| compound | symmetry | system | functional | remark | result | experimental value |
|---|---|---|---|---|---|---|
| CaAsPO6 | P-6c2 | temperature: 300 | Boltzmann equation in r2SCAN | - | mean lattice thermal conductivity at 300 K by the Boltzmann equation in r2SCAN 20.43 W/(m K); lattice thermal conductivity in r2SCAN at 300 K in the worst direction 9.40 W/(m K); ratio of the best direction's lattice thermal conductivity to the worst's at 300 K by the Boltzmann equation in r2SCAN 2.75; mean width of the phonons, as a share of their frequency, at 300 K by the Boltzmann equation in r2SCAN 0.79 %; share of the lattice thermal conductivity that is tunnelling between modes at 300 K by the Boltzmann equation in r2SCAN 1.53 % | - |
| ErWB4 | Pbam | - | DFT (r2SCAN) | 4f levels left out | calculated band gap 0.00 eV | - |
| MgInMoF6 | Imma | - | r2SCAN+U | - | energy of formation -2.92 eV/atom | - |
| zinc-blende MgSe | F-43m | - | r2SCAN+rVV10 | - | density 3.29 g/cm³; cohesive energy 3.71 eV/atom | MgSe (phase not stated): density = 4.268 g/cm³, cohesive energy = 662 kJ/mol, or 3.43 eV per atom (heats of formation) |